Calculated properties

According to DFT-r2SCAN, Y4Mg3Pd [P4/mmm, tetragonal] has a ΔEf of -0.30 eV per atom.
According to r²SCAN+U, In3PuBr6 [P2_1/c, monoclinic] has a ΔEf of -1.24 eV per atom.
At the DFT-r2SCAN level, MgPt2Zn2 [C2/m, monoclinic] shows a ΔEf of -0.61 eV per atom.
According to DFT-r2SCAN, Ba3MgSn [P2_1/c, monoclinic] has a ΔEf of -0.43 eV per atom.
According to r²SCAN+rVV10, C23H15BrO [P2_1, monoclinic] has a ΔEf of -0.01 eV per atom.
At the r²SCAN+rVV10 level, PbMg3Cl8 [R-3m] shows a ΔEf of -1.97 eV per atom.
At the DFT-r2SCAN level, Hf3Ni2CuZn3 [P-62m, hexagonal] shows a ΔEf of -0.41 eV per atom.
At the r²SCAN+rVV10 level, FrEuSiS4 [P212121] shows a ΔEf of -1.51 eV per atom.